DFT results

Cd3Bi4Sb2 (P-1, no. 2) by r²SCAN+rVV10 -> cell volume per atom 29 Å3/atom
Ga4GeC4 (P63mc, no. 186) by HSE -> theoretical smallest direct gap 2.32 eV, theoretical band gap with SOC 1.49 eV
CdInCrS4 (Imma, no. 74), neutral chromium vacancy defect (VCr) by r²SCAN -> vacancy-induced Δμ_tot 4 Bohr magnetons
CaSc4Au5 (P4/mmm, no. 123) by r²SCAN -> modulus of elasticity in shear 38 GPa, Young's modulus E 101 GPa